First-principles data

crystal	system	functional	remark	result
the second transition state in the aqueous cleavage of the Si-N bond of Si(NHSiH3)(OH)2-NHSiH3 (a cluster model of silicon nitride) by HF with H3O⁺	3 further explicit waters, etchant at 1 mol/L, its parts already together, associative path; at this point: H transfer	B3LYP-D4/C-PCM	-	distance between the central Si and the leaving N 1.969 Å; imaginary frequency magnitude 889 cm-1
β-ZrF4(100)	ligand transfer F* + Hhfac → hfac* + HF, which hands hfac to a top Zr atom (originally bonded to 6 F), 1.54 nm² cell	r²SCAN+rVV10	not checked against measurements	energy of the deepest well located, relative to the separated reactants -1.55 eV; reaction energy from the most stable bound state found to the separated products 0.91 eV